Calculated properties

crystal  space group  system  experimental value  method  remark  result
anti-ReO3 copper nitride  -  chromium atom occupying a copper lattice site (Cr_Cu), sublattice concentration 1/24  undoped Cu3N (Pm-3m): band gap 1.75 eV  PBE0  -  calculated largest gap near E_F 1.161 eV; calculated HOMO-LUMO gap 1.161 eV; total spin moment per cell 5 μ_B; highest spin magnetic moment among all atomic sites 3.479 μ_B
ScRu4Sn3  I4/mmm  (100) surface, 11.2 Å film  -  HSE06  -  calculated energy band gap 0.00 eV
HfBa2S2Se2(100) slab  I4/mmm, No. 139  12.3 Å thick layer  -  r2SCAN  -  conduction band minimum below the vacuum level 3.52 eV
InAg8Au2(001) slab  C2/m, No. 12  18.7 Å thick layer  -  SOGGA  doubtful: it includes the strain energy of another functional's geometry  γ_surf 1.35 J/m²
tantalum disulfide (TaS2)  R-3m, No. 166  bismuth atom occupying a sulfur lattice site (Bi_S) (site 1 of 2), sublattice concentration 1/16  -  HSE06+D3(BJ)  -  substitutional energy 2.50 eV
Mo2Sb3  C2/m, No. 12  -  -  SOGGA  doubtful: the average over energy may be far from the value at the Fermi level itself, and can even change the other way  average DOS within approximately ±0.4 eV of the Fermi level 0.499 states/eV per atom
Ba2LaRuS3O3  Fmm2  -  -  r2SCAN  -  atomic volume 20.9 Å³/atom
Al2CuPt2FeTi2  P-4m2, No. 115  -  -  PBEsol+DMFT  -  largest lasting magnetic moment of any d shell in the paramagnetic regime 1.455 μ_B; max. d-shell μ_inst 2.063 μ_B
rubidium (Rb)  I4/mmm, No. 139  (001) surface, 16.0 Å thick layer  Rb (Im-3m): work function 2.13 eV (approximate, photoelectric threshold)  r²SCAN+SOC  -  work function Φ 2.06 eV
strontium tungstate (SrWO4)  C2/c, No. 15  germanium atom occupying a tungsten lattice site (Ge_W), sublattice concentration 1/4  -  mBJ  -  calculated HOMO-LUMO gap 2.930 eV
Zn5MgHg2Cd2Se10  Pm, No. 6  -  -  PET-OMAD-S (machine-learned potential)  -  formation energy -0.59 eV per atom
VNb2Ta2N5  P-6m2, No. 187  -  -  AM05  -  average DOS within approximately ±0.4 eV of the Fermi level 0.152 states/eV per atom